First-principles data

CoCu2Ag3In6 (P2/m) was studied in DFT-PBEsol (remark: doubtful: it includes the strain energy of another functional's geometry), where its heat of formation equals 0.0 eV/atom.
Within MACE-MPA-0 (machine-learned potential), ordered Ga0.5In0.5CuO2 (P-3m1, trigonal) is found to have a heat of formation of -1.3 eV/atom.
Within DFT-PBE, Zn2GeP2Cl2 (C2, monoclinic) is found to have a heat of formation of -0.3 eV/atom.
ZnInMn6N2 (P4/mmm, tetragonal) was studied in DFT (LDA), where its heat of formation equals -0.3 eV/atom.
Within PBE+D3(BJ), ZrPbSe4 (P-3m1) is found to have a heat of formation of -0.7 eV/atom.
CoCs2S2 (Ibam, orthorhombic) was studied in PET-OMat-S (machine-learned potential), where its heat of formation equals -0.8 eV/atom.
Within PBE+D3(BJ), ordered Sb2S1.5Te1.5 (C2/m, monoclinic) is found to have a heat of formation of -0.2 eV/atom.
Within DFT-r2SCAN, WIrO5 (Amm2, orthorhombic) is found to have a heat of formation of -1.5 eV/atom.
Within DFT-PBE, ordered Mg0.5Cd0.5Cu2SiSe4 (Pm, monoclinic) (remark: doubtful: it includes the strain energy of another functional's geometry) is found to have a heat of formation of -0.4 eV/atom.
BiInIr (F-43m, cubic) was studied in DFT (LDA), where its heat of formation equals 0.0 eV/atom.
FeMnGe (P6_3/mmc, hexagonal) was studied in DFT-PBE (remark: doubtful: it includes the strain energy of another functional's geometry), where its heat of formation equals 0.0 eV/atom.
Within DFT-PBEsol, TiSrBaO4 (I4mm, tetragonal) is found to have a heat of formation of -3.1 eV/atom. As measured, TiSrBaO4 (phase not stated) has a formation enthalpy of -3.37 eV/atom.